Ta2FeAl3 in P63/mmc was studied in DFT (r2SCAN), where its enthalpy of formation equals -0.37 eV/atom.

Y5PTe5 in C2/m was studied in r²SCAN+rVV10, where its Y–P nearest-neighbor distance equals 2.80 Å and its Y–Te nearest-neighbor distance equals 2.99 Å.

Within DFT (r2SCAN), YSc2MgO in P4/mmm is found to have a ⟨ε_2^inter⟩ (800–2500 nm) of 22.

Tl2CaMnBr6 in R-3 was studied in r²SCAN+U+rVV10, where its convex hull distance ΔE_hull equals 41 meV/atom, its ρ equals 5.21 g/cc and its formation energy E_f calculated with spin–orbit coupling (SOC) equals -1.392 eV/atom.

Within DFT (r2SCAN), SrCa2AuN in P4/mmm is found to have a size of the Ca NMR quadrupolar coupling C_Q of 11.2 MHz, a maximum calcium nuclear quadrupole resonance (NQR) frequency of 2.40 MHz, an electric field gradient V_zz at N of 0.50 ×10²¹ V/m², an electric field gradient asymmetry η at the nitrogen nucleus of 0.00, a size of the N NMR quadrupolar coupling C_Q of 0.246 MHz and a maximum nitrogen nuclear quadrupole resonance (NQR) frequency of 0.184 MHz.

Within DFT (r2SCAN), CoNi2RhIr in P21/m is found to have a Fermi-level DOS projected onto Co 3d orbitals (per eV per Co atom) of 0.83, a Fermi-level DOS projected onto Ni 3d orbitals (per eV per Ni atom) of 1.01, a Fermi-level DOS projected onto Rh 4d orbitals (per eV per Rh atom) of 1.13 and a Fermi-level DOS projected onto Ir 5d orbitals (per eV per Ir atom) of 0.96.

Sr4Ag2Zn in R-3m was studied in DFT (r2SCAN), where its g(E_F) equals 0.81 per eV per atom.

K6YbBr8 in Fm-3m was studied in r²SCAN+rVV10 shifted to the HSE06 gap, where its direct-transition absorption onset at α = 10 × 10⁴ cm⁻¹ equals 7.75 eV, its direct optical absorption coefficient α at λ = 589 nm equals 0.00 per μm and its limiting efficiency of a 0.5-micrometre-thick solar cell based on the direct absorption spectrum equals 2.3 %.

Within DFT (r2SCAN), Sr4InAl3 in Pmm2 is found to have an enthalpy of formation of -0.29 eV/atom.

Ca3RhIn3Ge2 in P-62m was studied in DFT (r2SCAN), where its elastic constant C11 equals 108 GPa, its elastic constant C12 equals 42.3 GPa, its elastic constant C13 equals 44.3 GPa, its elastic constant C33 equals 108 GPa and its elastic constant C44 equals 51.7 GPa.

YCo4B4 in P42/n was studied in DFT (r2SCAN), where its ħω_p equals 1.77 eV, its RMS Fermi velocity equals 2.11 ×10⁵ m/s, its electrical resistivity times electron MFP equals 35.6 ×10⁻¹⁶ Ω m², its smallest principal plasma frequency equals 1.15 eV, its maximum plasma frequency equals 2.61 eV and its product of bulk resistivity and mean free path (ρ_0λ) along the optimal axis equals 17.2 ×10⁻¹⁶ Ω m².

Within DFT (r2SCAN), Sr2Pd6BP in R-3m is found to have a real relative permittivity (n² − k²) at 633 nm of -0.14 and an imaginary relative permittivity (2nk) at 633 nm of 18.

Ag(OH)F in P212121 was studied in DFT (r2SCAN), where its electron effective mass along b equals 0.40 m0, its a-axis electron effective mass equals 1.0 m0 and its electron effective mass along the c axis equals 2.6 m0.

Within DFT (r2SCAN), Na3In3IrO8 in R-3m is found to have an enthalpy of formation of -1.66 eV/atom.

Li3Mn2O5 in P-1 was studied in r²SCAN+U shifted to the HSE06 gap, where its direct-transition absorption onset at α = 1 × 10⁴ cm⁻¹ equals 2.90 eV, its calculated blueshift of the absorption onset from the bandgap equals 0.15 eV, its direct-transition absorption onset at α = 10 × 10⁴ cm⁻¹ equals 4.16 eV, its direct optical absorption coefficient α at λ = 589 nm equals 0.00 per μm and its limiting efficiency of a 0.5-micrometre-thick solar cell based on the direct absorption spectrum equals 5.3 %.

Within DFT (r2SCAN), barium zinc fluoride in I41/a is found to have an average net Bader charge per Ba atom of 1.74 e, an average net Bader charge per Zn atom of 1.47 e and an average net Bader charge per F atom of -0.80 e.